DFT results

r²SCAN run on PtBiSe (space group P213), (001) surface, 9.7 Å film finished: surface energy per unit area = 0.5 J/m²
GGA-PBEsol run on CaP2SrZn(100) surface (space group #36), 8.2 Å film finished: surface energy per unit area = 1.1 J/m²
GGA-PBEsol run on F2Fe2OSe2Sr2(100) surface (space group #139), 4.0 Å film finished: surface energy per unit area = 0.6 J/m²
HSE06 run on S2SeY4(10-11) surface (space group #166), 10.0 Å film (remark: doubtful: it includes the strain energy of another functional's geometry) finished: surface energy per unit area = 1.0 J/m²